atomic N adsorbed on hydroxylated α-Al2O3(1-102), with 4.1 terminal OH and 4.1 bridging OH per nm², coverage of 0.82 nm⁻² by r2SCAN+rVV10 (remark: not checked against measurements; at best metastable, as a reacted form is lower in r2SCAN+rVV10; a bond of the surface opens) => energy of adsorption, negative when adsorption is favorable -1.14 eV, E(adsorbate/surface) − E(surface) − ½E(N2) 3.66 eV
Ru(dmbd)(CO)3 adsorbed on Al-terminated RuAl(100) precovered with 16.1 H per nm², 1.61 nm² cell, dmbd: 2,3-dimethylbutadiene by rev-vdW-DF2 (remark: this method missed its lab check on clean surfaces) => E_ad (negative = bound) -2.37 eV, ΔΔE_ads vs. clean surface (positive = weaker binding) -1.09 eV
SiF4/Si0.5Ge0.5(100) with OH bonded to the dimer Si and H bonded to the dimer Ge, alternating from side to side along the row, non-dissociative adsorption, θ = 0.82 nm⁻² by r2SCAN+rVV10 (remark: not checked against measurements; one random arrangement of the alloy) => energy of adsorption, negative when adsorption is favorable -0.46 eV
NH2 adsorbed on 4H-SiC(000-1), with one H on each top C atom, coverage 1.02 per nm², intact by ωB97M-V//r2SCAN+rVV10 (remark: not checked against measurements; at best metastable, as a reacted form is lower in r2SCAN+rVV10; a bond of the surface opens) => energy of adsorption, negative when adsorption is favorable -0.40 eV